| Crystal | Space group | Case | Method | Remark | Result |
|---|---|---|---|---|---|
| KZn2BSe3Cl2 | R32 | - | r2SCAN meta-GGA | - | computed bandgap energy 2.90 eV |
| indium niobate (InNbO4) | C2/m | in the GaNbO4 lattice | r²SCAN+D3(BJ)-ATM | - | computed Eg (direct) 4.415 eV |
| LiO8 | Cm | at 3 GPa | r2SCAN meta-GGA | doubtful: two programs disagree under PBEsol | maximum first-shell Li–neighbour separation r_max 2.162 Å |
| Sr3AsBr3 | Pm-3m | - | PET-MAD-S 1.6 (machine-learned potential) | - | volume 34.9 Å³/atom |
| In2AlGaS4 | Cm | - | r²SCAN+D3(BJ) | - | directionally averaged hole effective mass (harmonic mean) 0.507 m_0; frequency of the highest optical mode at Γ in the computed cell 476.2 1/cm |
| MgCuAgSiSe4 | I-4 | - | r2SCAN meta-GGA | - | electron effective mass 0.16 m_0 |
| BaSrCu2S2F2 | P4mm | +1.2% shear strain between [110] and [001] | DFT (PBEsol) | - | strain energy 0.316 meV/atom; τ 0.490 GPa |
| MgCd2HgS4 | I-42m | biaxial ε∥ = -0.5%, (001) plane | B3LYP+SOC | - | computed Eg (direct) 2.453 eV |
| Ca4Au | Pm-3m | on the lattice of Ca4Ni | DFT-LDA | - | D(E) averaged from about 0.2 eV below to about 0.2 eV above EF 0.883 states/eV per atom |
| Ra2YBiO6 | C2/m | - | DFT (PBEsol) | - | orientationally averaged electronic relative permittivity εr,∞ 4.921; n_avg (long-wavelength limit, mean over directions) 2.218 |
| YZn2Ge | P4/mmm | - | r²SCAN+rVV10 | - | D(E) averaged from about 0.2 eV below to about 0.2 eV above EF 0.264 states/eV per atom; average Fermi velocity 9.718 10⁵ m/s |
| BaAl2S2Se2 | Cccm | - | DFT (PBEsol) | without LO-TO splitting | highest Γ-point phonon frequency 472 1/cm |
| HfZr3Ni2 | P4mm | - | r2SCAN meta-GGA | without LO-TO splitting | highest Γ-point phonon frequency 223 1/cm |
| Ba3Sr3Te2Se4 | C2 | - | r2SCAN meta-GGA | - | volume 36.3 Å³/atom |
| TaMoAu | Cmmm | - | r2SCAN meta-GGA | - | D(E) averaged from about 0.4 eV below to about 0.4 eV above EF 0.619 states/eV per atom; frequency of the highest optical mode at Γ in the computed cell 237.8 1/cm |
| Ba2Au3Si | Pmm2 | - | HSE06 hybrid DFT | - | volume 28.2 Å³/atom |
| Li2YO6I | R-3 | - | SevenNet-0+D3(BJ) (machine-learned potential) | - | K0 102 GPa |
| CoNiCu4 | P4/mmm | - | DFT (PBEsol) | - | D(E) averaged from about 0.2 eV below to about 0.2 eV above EF 0.726 states/eV per atom; spin polarisation near the Fermi level -34.97 %; maximum spin magnetic moment on a single atom 1.647 Bohr magnetons |
| Pt3S4Te2 | C2/m | - | optB88-vdW | doubtful: it includes the strain energy of another functional's geometry | formation enthalpy -0.40 eV per atom |
| Rh2NiSb | I4/mmm | - | r2SCAN meta-GGA | - | frequency of the lowest Γ-point optical mode (negative values denote imaginary frequencies) -148.1 1/cm |
| Na2ZnSiS2Se2 | Fmm2 | biaxial ε∥ = +1.2%, (010) plane | r2SCAN meta-GGA | - | strain energy 2.013 meV/atom; mean in-plane stress (negative in compression) 1.091 GPa |
| TaNi6In | P4/mmm | - | HISS | - | D(E) averaged from about 0.2 eV below to about 0.2 eV above EF 0.111 states/eV per atom |
| HfRuFe4 | F-43m | - | MACE-MPA-0 (machine-learned potential) | - | K0 166 GPa |
| Zr2CrN | P-3m1 | - | HSE06 hybrid DFT | - | formation enthalpy -0.77 eV per atom |
| TaTiCN | Pmn21 | - | rev-vdW-DF2 | - | D(E) averaged from about 0.2 eV below to about 0.2 eV above EF 0.284 states/eV per atom |
| Nb3MoC2N2 | Pmm2 | - | HSE06 hybrid DFT | - | computed bandgap energy 0.00 eV |
| BePbN2 | I-42d | - | MACE-MPA-0 (machine-learned potential) | without LO-TO splitting | highest Γ-point phonon frequency 595 1/cm |
| Nb3Mn | Cmmm | - | PBEsol+DMFT | - | largest long-lived d-shell local moment in the paramagnetic state 0.854 Bohr magnetons; maximum short-time (τ = 0) d-shell moment 2.219 Bohr magnetons; quasiparticle mass enhancement 1.460 |
| Mg2Zn2Se3Te | Cm | - | DFT (PBEsol) | - | frequency of the lowest Γ-point optical mode (negative values denote imaginary frequencies) -29.78 1/cm |
| CsNiH | Cmcm | - | r2SCAN meta-GGA | - | volume 23.2 Å³/atom |
| downeyite (selenium dioxide) | - | (001)-plane biaxial strain: -3%, cell clamped out of plane | rVV10 | - | strain energy 6.047 meV/atom; mean in-plane stress (negative in compression) -2.362 GPa |
| scheelite calcium tungstate | - | - | HSE06 hybrid DFT | - | frequency of the lowest Γ-point optical mode (negative values denote imaginary frequencies) 84.71 1/cm |